r2SCAN+rVV10 on rescaled r2SCAN geometries run on RuO2 [P4_2/mnm], interstitial carbon atom (C_i), under 1 bar each of CH4 and H2, if no compound forms (remark: not checked against measurements; run without spin, though r2SCAN would give the crystal moments) finished: log10 of the equilibrium concentration of dissolved C in atoms per host atom at 100 °C = -42.6, log10 of the equilibrium concentration of dissolved C in atoms per host atom at 400 °C = -21.3, log10 of the equilibrium concentration of dissolved C in atoms per host atom at 800 °C = -11.3
r2SCAN+rVV10 on rescaled r2SCAN geometries run on V2N [P-31m], interstitial carbon atom (C_i), under 1 bar each of CH4 and H2, if no compound forms (remark: not checked against measurements; the lowest interstitial has a host atom off its site, which may take a high barrier to reach; in the undisturbed crystal it would dissolve less, bind to vacancies more strongly and perhaps move faster; beyond the dilute limit, so only a formal value) finished: log10 of the equilibrium concentration of dissolved C in atoms per host atom at 400 °C = -0.4, log10 of the equilibrium concentration of dissolved C in atoms per host atom at 800 °C = 2.0